Simulation summary

Task: estimate the MS-PBEl result for the SrAs2O6 (10-11) surface in P63/mcm (7.9 Å slab) (remark: doubtful: it includes the strain energy of another functional's geometry).
Answer: surface energy 0.63 J/m²

Q: What does PBEsol give for the Pt5Ni (10-10) surface in P-62m (4.1 Å slab)?
A: The surface energy is 2.33 J/m².

Q: What does r2SCAN+rVV10 give for the (110) surface of Fe2CoGe in F-43m (6.0 Å film)?
A: The surface energy is 2.17 J/m².

Task: estimate the PBEsol result for the InGa2Te4 (101) surface in I-42m (10.9 Å slab).
Answer: surface energy 0.29 J/m²

Task: estimate the r2SCAN+SOC result for the LaPt4CuGa2 (11-20) surface in R-3m (4.2 Å slab) (remark: doubtful: it includes the strain energy of another functional's geometry).
Answer: surface energy 1.36 J/m²

Q: What does r2SCAN+D3(BJ)+SOC give for the Mg5Pt2 (001) surface in C2/c (3.7 Å slab) (remark: doubtful: it includes the strain energy of another functional's geometry)?
A: The surface energy is 1.28 J/m².

Task: estimate the vdW-DF2 result for the VMnFeAl (110) surface in F-43m (8.0 Å slab) (remark: doubtful: it includes the strain energy of another functional's geometry).
Answer: surface energy 1.92 J/m²

Q: What does vdW-DF-cx give for the Hf2MnIn (110) surface in P4/mmm (8.9 Å slab) (remark: doubtful: it includes the strain energy of another functional's geometry)?
A: The surface energy is 1.97 J/m².

Task: estimate the HISS+SOC result for the BaScTe3 (001) surface in C2/m (8.1 Å slab) (remark: doubtful: it includes the strain energy of another functional's geometry).
Answer: surface energy 0.41 J/m²

Task: estimate the GAM result for the LaCuIn3 (100) surface in I4mm (4.5 Å slab) (remark: doubtful: it includes the strain energy of another functional's geometry).
Answer: surface energy 0.69 J/m²

Q: What does PBEsol give for the NbMo2Pt (110) surface in Ama2 (4.1 Å slab)?
A: The surface energy is 2.84 J/m².

Task: estimate the r2SCAN+D3(BJ) result for the (110) surface of RuRhAlSi in F-43m (4.2 Å film).
Answer: surface energy 2.36 J/m²

Q: What does HISS give for the Y4ScAu5 (110) surface in P4/mmm (4.9 Å slab) (remark: doubtful: it includes the strain energy of another functional's geometry)?
A: The surface energy is 1.10 J/m².

Task: estimate the LDA result for the Au2Ag3 (0001) surface in R-3m (11.8 Å slab) (remark: doubtful: it includes the strain energy of another functional's geometry).
Answer: surface energy 1.30 J/m²

Q: What does PBEsol give for the Pd2Au6Al (110) surface in C2/m (11.6 Å slab)?
A: The surface energy is 1.41 J/m².

Task: estimate the PET-OMAD-S (machine-learned potential) result for the YPtAg2 (100) surface in I4/mmm (4.0 Å slab).
Answer: surface energy 1.36 J/m²

Q: What does PBEsol give for the Ni2Au3CuSn6 (11-20) surface in P-31m (10.7 Å slab)?
A: The surface energy is 0.95 J/m².

Task: estimate the PET-OMAD-S (machine-learned potential) result for the Ti2V2Ir (110) surface in I4/mmm (8.6 Å slab).
Answer: surface energy 2.26 J/m²

Task: estimate the r2SCAN result for the (010) surface of Cs2SnHg2Te4 in C2/m (9.4 Å film).
Answer: surface energy 0.18 J/m²

Task: estimate the HSEsol result for the SrMg5In2 (010) surface in Immm (13.0 Å slab) (remark: doubtful: it includes the strain energy of another functional's geometry).
Answer: surface energy 0.68 J/m²

Q: What does r2SCAN+rVV10 give for the Na2SrCoO4 (100) surface in I-4 (5.7 Å slab) (remark: doubtful: it includes the strain energy of another functional's geometry)?
A: The surface energy is 0.88 J/m².

Task: estimate the r2SCAN result for the SrCl4 (100) surface in P-1 (10.2 Å slab).
Answer: surface energy 0.18 J/m²

Q: What does r2SCAN give for the CoCu5Al (100) surface in I4mm (3.9 Å slab)?
A: The surface energy is 1.81 J/m².

Q: What does optB88-vdW give for the Ca2PtAu (110) surface in P4/mmm (7.4 Å slab) (remark: doubtful: it includes the strain energy of another functional's geometry)?
A: The surface energy is 0.89 J/m².

Q: What does HSE06 give for the NiIn2 (010) surface in Fddd (4.7 Å slab) (remark: doubtful: it includes the strain energy of another functional's geometry)?
A: The surface energy is 0.88 J/m².

Task: estimate the LDA result for the Y3Sc2 (11-20) surface in R-3m (6.8 Å slab) (remark: doubtful: it includes the strain energy of another functional's geometry).
Answer: surface energy 1.26 J/m²

Q: What does PBEsol give for the CoPtGe4 (11-20) surface in R-3m (8.1 Å slab)?
A: The surface energy is 1.12 J/m².

Task: estimate the r2SCAN+SOC result for the (110) surface of MgAgSn in F-43m (13.7 Å film) (remark: doubtful: it includes the strain energy of another functional's geometry).
Answer: surface energy 0.85 J/m²

Task: estimate the PET-MAD-S 1.6 (machine-learned potential) result for the (010) surface of AgCu9 in C2/m (7.2 Å film).
Answer: surface energy 1.63 J/m²

Q: What does HSE06 give for the CaRhP (110) surface in I41md (10.2 Å slab) (remark: doubtful: it includes the strain energy of another functional's geometry)?
A: The surface energy is 1.02 J/m².

Task: estimate the BEEF-vdW result for the Ga5N2P2Sb (11-20) surface in R3m (7.3 Å slab) (remark: doubtful: it includes the strain energy of another functional's geometry).
Answer: surface energy 0.23 J/m²

Q: What does HISS+SOC give for the (100) surface of YRh2B2C in I4/mmm (7.5 Å film) (remark: doubtful: it includes the strain energy of another functional's geometry)?
A: The surface energy is 2.02 J/m².